Calculated properties

Task: estimate the TASK on r2SCAN geometries result for Ge (Fd-3m) with Mg on 1.56% of the Ge sites (6.8×10²⁰ cm⁻³) (periodic array of neutral dopants, at the undoped r2SCAN lattice, no spin-orbit coupling, conduction band edge taken at L) (remark: not checked against measurements).
Answer: energy of the lowest VBM-derived level in the doped crystal relative to the undoped VBM -0.766 eV, SW of the lowest VBM sublevel 13 %, shift of the second-lowest VBM sublevel (doped − undoped) 0.222 eV and spectral weight of the second-lowest sublevel of the split valence band edge 85 %

Task: estimate the r²SCAN result for heavily Mo-doped ZnO (P6₃mc) at a doping level of 5.9×10²⁰ cm⁻³ (1.39% of Zn replaced) (periodically repeated neutral impurity with 3m point symmetry, at the pure host's r2SCAN lattice constants, SOC not included) (remark: not checked against measurements).
Answer: shift of the lowest majority-spin VBM-derived level upon doping -0.297 eV, majority-spin spectral weight of the lowest VBM sublevel 16 %, energy of the second-lowest majority-spin VBM-derived level relative to the undoped VBM 0.048 eV and majority-spin spectral weight carried by the second-lowest level arising from the splitting of the valence band maximum (VBM) 74 %

Q: What does r2SCAN on r2SCAN+rVV10 geometries give for 2H-MoSe2 (P63/mmc) with Ge on 2.08% of the Se sites (6.7×10²⁰ cm⁻³) (bulk layered crystal, periodic array of neutral dopants, at the undoped r2SCAN+rVV10 lattice, no spin-orbit coupling) (remark: not checked against measurements; the valence band edge is ill-defined)?
A: The energy of the lowest VBM-derived level in the doped crystal relative to the undoped VBM is -0.079 eV, the SW of the lowest VBM sublevel is 80 %, the shift of the second-lowest VBM sublevel (doped − undoped) is 0.556 eV and the spectral weight of the second-lowest sublevel of the split valence band edge is 18 %.

Task: estimate the TASK on r2SCAN geometries result for heavily Si-doped InN (P6₃mc) at a doping level of 4.5×10²⁰ cm⁻³ (1.39% of In replaced) (neutral dopants in a periodic supercell, undoped r2SCAN lattice parameters, without SOC) (remark: not checked against measurements).
Answer: energy of the lowest VBM-derived level in the doped crystal relative to the undoped VBM -0.311 eV, SW of the lowest VBM sublevel 9 %, shift of the second-lowest VBM sublevel (doped − undoped) 0.003 eV and spectral weight of the second-lowest sublevel of the split valence band edge 87 %

Q: What does r²SCAN give for MgZnO₂ (space group 26, Pmc2₁) with an In concentration of 6.6×10²⁰ cm⁻³ on Zn sites (3.12% of them) (ordered alloy, periodically repeated neutral dopants, lattice constants fixed at the undoped r2SCAN values, no SOC) (remark: not checked against measurements)?
A: The energy of the lowest VBM-derived level in the doped crystal relative to the undoped VBM is -0.067 eV, the SW of the lowest VBM sublevel is 32 %, the shift of the second-lowest VBM sublevel (doped − undoped) is 0.014 eV and the spectral weight of the second-lowest sublevel of the split valence band edge is 62 %.

Task: estimate the TASK on r2SCAN geometries result for C-doped InAlP₂ (P-4m2, 1.4×10²¹ cm⁻³, 12.5% of In sites substituted) (ordered alloy, neutral dopant supercell, cell not relaxed after doping (undoped r2SCAN lattice), m site, no spin-orbit) (remark: not checked against measurements; another form is close in energy, and other methods may prefer it; the valence band edge is ill-defined).
Answer: shift of the lowest majority-spin VBM-derived level upon doping -0.200 eV, majority-spin spectral weight of the lowest VBM sublevel 10 %, energy of the second-lowest majority-spin VBM-derived level relative to the undoped VBM -0.015 eV, majority-spin spectral weight carried by the second-lowest level arising from the splitting of the valence band maximum (VBM) 40 %, doping shift of level 3 (counted upward in energy) of the split VBM, majority spin 0.231 eV and spectral weight of level 3 (third-lowest in energy) of the split valence band edge, majority spin 11 %

Q: What does TASK on r2SCAN geometries give for 4H-SiC (P63mc) with Cd on 2.78% of the Si sites (1.3×10²¹ cm⁻³) (periodic array of neutral dopants, site beside 4 C (hexagonal), at the undoped r2SCAN lattice, site symmetry 3m, no spin-orbit coupling) (remark: not checked against measurements; another form is close in energy, and other methods may prefer it; the valence band edge is ill-defined)?
A: The shift of the lowest majority-spin VBM-derived level upon doping is -0.236 eV, the majority-spin spectral weight of the lowest VBM sublevel is 60 %, the energy of the second-lowest majority-spin VBM-derived level relative to the undoped VBM is 0.355 eV and the majority-spin spectral weight carried by the second-lowest level arising from the splitting of the valence band maximum (VBM) is 35 %.

Task: estimate the r2SCAN on r2SCAN+rVV10 geometries result for 2H-phase WSe₂ (P63/mmc) with 4.17% Ti-for-W substitution (dopant concentration 6.7×10²⁰ cm⁻³) (bulk layered structure, periodically repeated neutral impurities, r2SCAN+rVV10 lattice of the pure host, spin-orbit coupling not included) (remark: not checked against measurements).
Answer: dopant-induced shift ΔE of the lowest-lying sublevel of the minority-spin valence-band edge -0.500 eV, minority-spin spectral weight of the lowest VBM sublevel 16 %, shift due to doping of the second-lowest minority-spin level arising from the splitting of the valence band maximum (VBM) 0.181 eV and spectral weight of the second-lowest minority-spin level derived from the valence-band edge 83 %

Task: estimate the TASK on r2SCAN+rVV10 geometries result for 2H-phase MoSe₂ (P63/mmc) with 4.17% Sn-for-Mo substitution (dopant concentration 6.7×10²⁰ cm⁻³) (bulk layered structure, periodically repeated neutral impurities, r2SCAN+rVV10 lattice of the pure host, spin-orbit coupling not included) (remark: not checked against measurements).
Answer: dopant-induced shift ΔE of the lowest-lying sublevel of the minority-spin valence-band edge -0.238 eV, minority-spin spectral weight of the lowest VBM sublevel 35 %, shift due to doping of the second-lowest minority-spin level arising from the splitting of the valence band maximum (VBM) -0.012 eV and spectral weight of the second-lowest minority-spin level derived from the valence-band edge 53 %

Task: estimate the LAK on r2SCAN geometries result for Ti_Zn-doped Zn₂SnO₄ (P₄₁₂₂) at 6.25% site fraction, 1.5×10²¹ Ti/cm³ (dopants: neutral and periodic, site neighbors: 6 O, lattice: undoped r2SCAN, site symmetry: 2, SOC: off) (remark: not checked against measurements).
Answer: shift of the lowest majority-spin VBM-derived level upon doping -0.412 eV, majority-spin spectral weight of the lowest VBM sublevel 11 %, energy of the second-lowest majority-spin VBM-derived level relative to the undoped VBM -0.081 eV, majority-spin spectral weight carried by the second-lowest level arising from the splitting of the valence band maximum (VBM) 44 %, doping shift of level 3 (counted upward in energy) of the split VBM, majority spin 0.018 eV and spectral weight of level 3 (third-lowest in energy) of the split valence band edge, majority spin 30 %

Q: What does HSE06 on r2SCAN geometries give for the 4H polytype of SiC (P6₃mc) with beryllium substituted for 2.78% of its silicon atoms (1.3×10²¹ dopants per cm³) (neutral dopant in a periodic supercell, hexagonal site with 4 C neighbors, undoped r2SCAN lattice parameters, 3m site symmetry, without SOC) (remark: not checked against measurements; another form is close in energy, and other methods may prefer it; its carriers are neither clearly free nor bound; the valence band edge is ill-defined)?
A: The dopant-induced shift ΔE of the lowest-lying sublevel of the minority-spin valence-band edge is -0.195 eV, the minority-spin spectral weight of the lowest VBM sublevel is 53 %, the shift due to doping of the second-lowest minority-spin level arising from the splitting of the valence band maximum (VBM) is 0.681 eV and the spectral weight of the second-lowest minority-spin level derived from the valence-band edge is 45 %.

Task: estimate the r²SCAN result for c-Si (Fd-3m) at a substitutional Mn doping level of 3.9×10²⁰ cm⁻³ (atomic fraction 0.781%) (neutral dopants in a periodic supercell, undoped r2SCAN lattice parameters, without SOC) (remark: not checked against measurements; the valence band edge is ill-defined).
Answer: shift of the lowest majority-spin VBM-derived level upon doping -0.142 eV, majority-spin spectral weight of the lowest VBM sublevel 74 %, energy of the second-lowest majority-spin VBM-derived level relative to the undoped VBM 0.668 eV and majority-spin spectral weight carried by the second-lowest level arising from the splitting of the valence band maximum (VBM) 24 %